Ag3In2Ni [P-3m1] by r2SCAN => D_calc 9.740 g/cm³, average nearest-neighbour interatomic distance 2.788 Å, lattice parameter a 4.560 Å, c-axis length 5.793 Å, avg. NN distance at the Ag site (14 neighbors) 3.019 Å
Sc2Nb2SnGe [Imma] by r2SCAN => D_calc 6.357 g/cm³, average nearest-neighbour interatomic distance 2.839 Å, lattice parameter a 5.664 Å, unit-cell edge length b 5.676 Å, c-axis length 15.18 Å, mean nearest-neighbour (NN) distance of germanium for a coordination number of 9 2.865 Å
Nb4TeS [Imma] by r²SCAN+D3(BJ) => D_calc 7.268 g/cm³, average nearest-neighbour interatomic distance 2.642 Å, lattice parameter a 4.748 Å, unit-cell edge length b 4.785 Å, c-axis length 21.37 Å, mean nearest-neighbour (NN) distance of tellurium for a coordination number of 5 2.921 Å
GePtSTe [C2/m] by PBEsol => D_calc 8.640 g/cm³, average nearest-neighbour interatomic distance 2.470 Å, lattice parameter a 7.419 Å, unit-cell edge length b 3.719 Å, c-axis length 12.19 Å, conventional unit-cell parameter β 102.4 degrees
CaSe (calcium selenide) [P63/mmc] by r2SCAN => D_calc 3.735 g/cm³, average nearest-neighbour interatomic distance 2.982 Å, lattice parameter a 4.130 Å, c-axis length 7.165 Å, avg. NN distance at the Ca site (6 neighbors) 2.982 Å [observed: CaSe (Fm-3m): density = 3.806 g/cm³]
SrMgSeTe [R3m] by r2SCAN => D_calc 4.639 g/cm³, average nearest-neighbour interatomic distance 2.964 Å, lattice parameter a 4.314 Å, c-axis length 21.22 Å, avg. NN distance at the Mg site (6 neighbors) 2.930 Å
ZrRu2Sn [Fm-3m], -1% biaxial strain in the (001) plane by r2SCAN => D_calc 10.41 g/cm³, average nearest-neighbour interatomic distance 2.775 Å, distance from zirconium to the closest atom in its first coordination shell 2.775 Å, largest Zr–ligand distance in the first coordination shell 2.775 Å, strain component in the direction normal to (001) 0.753 %
Hg2MoO8W [C2] by r2SCAN => D_calc 8.156 g/cm³, average nearest-neighbour interatomic distance 1.853 Å, unit-cell edge length b 6.103 Å, c-axis length 5.143 Å, conventional unit-cell parameter β 112.1 degrees, mean nearest-neighbour (NN) distance of tungsten for a coordination number of 4 1.840 Å
AlI4Y [C2/m] by r²SCAN+rVV10 => D_calc 4.308 g/cm³, average nearest-neighbour interatomic distance 3.042 Å, lattice parameter a 15.51 Å, unit-cell edge length b 4.398 Å, c-axis length 8.088 Å, conventional unit-cell parameter β 119.4 degrees
Sc2GeS4 [C2/m] by PBEsol => D_calc 3.302 g/cm³, average nearest-neighbour interatomic distance 2.530 Å, lattice parameter a 13.82 Å, unit-cell edge length b 3.682 Å, c-axis length 6.378 Å, conventional unit-cell parameter β 115.7 degrees
Ta5W [P-3m1] by r2SCAN => D_calc 17.11 g/cm³, average nearest-neighbour interatomic distance 2.824 Å, lattice parameter a 4.635 Å, c-axis length 5.679 Å, avg. NN distance at the W site (8 neighbors) 2.827 Å
AuGaLa [Imm2] by r2SCAN => D_calc 9.669 g/cm³, average nearest-neighbour interatomic distance 2.849 Å, lattice parameter a 4.648 Å, unit-cell edge length b 7.538 Å, c-axis length 7.953 Å, avg. NN distance at the Au site (3 neighbors) 2.700 Å
Hf2Mn [I4/mmm] by r2SCAN => D_calc 12.80 g/cm³, average nearest-neighbour interatomic distance 2.720 Å, lattice parameter a 3.203 Å, c-axis length 10.42 Å, avg. NN distance at the Hf site (14 neighbors) 3.073 Å
Ga2STe2 [Cc] by r2SCAN => D_calc 4.829 g/cm³, average nearest-neighbour interatomic distance 2.397 Å, lattice parameter a 12.29 Å, unit-cell edge length b 6.990 Å, c-axis length 7.955 Å, conventional unit-cell parameter β 120.8 degrees
InZn2 [I4/mmm] by r2SCAN => D_calc 7.455 g/cm³, average nearest-neighbour interatomic distance 2.770 Å, lattice parameter a 2.980 Å, c-axis length 12.32 Å, avg. NN distance at the Zn site (12 neighbors) 2.913 Å
LiTaO3 [Cmmm] by HSE06 => D_calc 6.123 g/cm³, average nearest-neighbour interatomic distance 1.962 Å, lattice parameter a 5.641 Å, unit-cell edge length b 11.59 Å, c-axis length 3.912 Å, avg. NN distance at the Li site (12 neighbors) 2.781 Å [observed: LiTaO3 (R3c): density = 7450 kg/m³ (single crystal, trigonal 3m)]